Computed values

formula, case, functional, remark, result
neutral Cd atom interacting with a neutral Os atom in vacuum, "lowest electronic state found, classical scattering by the repulsive part of the potential, by centre-of-mass energy", scalar-relativistic MP2, not checked against measurements, momentum-transfer cross section (at 100 eV) 5.45 Å²; momentum-transfer cross section (at 300 eV) 3.53 Å²
neutral Ar atom interacting with a neutral Kr atom in vacuum, "lowest electronic state found, classical scattering by the repulsive part of the potential, by centre-of-mass energy", scalar-relativistic r2SCAN, this method missed its lab check on noble gases' repulsion below 80 eV, momentum-transfer cross section (at 100 eV) 4.44 Å²; momentum-transfer cross section (at 300 eV) 2.49 Å²; momentum-transfer cross section (at 1000 eV) 1.17 Å²; momentum-transfer cross section (at 3000 eV) 0.561 Å²
neutral Li atom interacting with a neutral Tl atom in vacuum, "lowest electronic state found, classical scattering by the repulsive part of the potential, by centre-of-mass energy", scalar-relativistic ωB97M-V, not checked against measurements, momentum-transfer cross section (at 100 eV) 2.40 Å²; momentum-transfer cross section (at 300 eV) 1.27 Å²; momentum-transfer cross section (at 1000 eV) 0.563 Å²; momentum-transfer cross section (at 3000 eV) 0.237 Å²
an isolated pair of neutral Sn and Au atoms, "lowest electronic state found, classical scattering by the repulsive part of the potential, by centre-of-mass energy", scalar-relativistic LDA, not checked against measurements, momentum-transfer cross section (at 100 eV) 5.70 Å²; momentum-transfer cross section (at 300 eV) 3.79 Å²; momentum-transfer cross section (at 1000 eV) 2.19 Å²; momentum-transfer cross section (at 3000 eV) 1.23 Å²
neutral Ne atom interacting with a neutral Cr atom in vacuum, "lowest electronic state found, classical scattering by the repulsive part of the potential, by centre-of-mass energy", scalar-relativistic LDA, not checked against measurements, momentum-transfer cross section (at 100 eV) 2.53 Å²; momentum-transfer cross section (at 300 eV) 1.35 Å²; momentum-transfer cross section (at 1000 eV) 0.651 Å²; momentum-transfer cross section (at 3000 eV) 0.289 Å²
neutral Tl atom interacting with a neutral Pb atom in vacuum, "lowest electronic state found, classical scattering by the repulsive part of the potential, by centre-of-mass energy", scalar-relativistic LDA, not checked against measurements, momentum-transfer cross section (at 100 eV) 6.26 Å²; momentum-transfer cross section (at 300 eV) 4.22 Å²; momentum-transfer cross section (at 1000 eV) 2.51 Å²; momentum-transfer cross section (at 3000 eV) 1.44 Å²
an isolated pair of neutral Kr and Rh atoms, "lowest electronic state found, classical scattering by the repulsive part of the potential, by centre-of-mass energy", scalar-relativistic r2SCAN, not checked against measurements, momentum-transfer cross section (at 100 eV) 4.63 Å²; momentum-transfer cross section (at 300 eV) 2.99 Å²; momentum-transfer cross section (at 1000 eV) 1.67 Å²; momentum-transfer cross section (at 3000 eV) 0.868 Å²
neutral Kr atom interacting with a neutral La atom in vacuum, "lowest electronic state found, classical scattering by the repulsive part of the potential, by centre-of-mass energy", scalar-relativistic MP2, "not checked against measurements; less sure, as one determinant describes the pair poorly", momentum-transfer cross section (at 100 eV) 5.91 Å²; momentum-transfer cross section (at 300 eV) 3.54 Å²; momentum-transfer cross section (at 1000 eV) 1.87 Å²; momentum-transfer cross section (at 3000 eV) 0.980 Å²
an isolated pair of neutral Mn and Rb atoms, "lowest electronic state found, classical scattering by the repulsive part of the potential, by centre-of-mass energy", scalar-relativistic ωB97M-V, not checked against measurements, momentum-transfer cross section (at 100 eV) 3.93 Å²; momentum-transfer cross section (at 300 eV) 2.41 Å²; momentum-transfer cross section (at 1000 eV) 1.30 Å²; momentum-transfer cross section (at 3000 eV) 0.651 Å²
neutral Co atom interacting with a neutral La atom in vacuum, "lowest electronic state found, classical scattering by the repulsive part of the potential, by centre-of-mass energy", scalar-relativistic PBE0, not checked against measurements, momentum-transfer cross section (at 100 eV) 3.96 Å²; momentum-transfer cross section (at 300 eV) 2.65 Å²; momentum-transfer cross section (at 1000 eV) 1.53 Å²; momentum-transfer cross section (at 3000 eV) 0.816 Å²
an isolated pair of neutral Li and Re atoms, "lowest electronic state found, classical scattering by the repulsive part of the potential, by centre-of-mass energy", scalar-relativistic LDA, not checked against measurements, momentum-transfer cross section (at 100 eV) 2.05 Å²; momentum-transfer cross section (at 300 eV) 1.13 Å²; momentum-transfer cross section (at 1000 eV) 0.519 Å²; momentum-transfer cross section (at 3000 eV) 0.220 Å²
an isolated pair of neutral N and Mn atoms, "lowest electronic state found, classical scattering by the repulsive part of the potential, by centre-of-mass energy", scalar-relativistic CCSD(T), not checked against measurements, momentum-transfer cross section (at 100 eV) 1.86 Å²; momentum-transfer cross section (at 300 eV) 1.12 Å²; momentum-transfer cross section (at 1000 eV) 0.539 Å²; momentum-transfer cross section (at 3000 eV) 0.222 Å²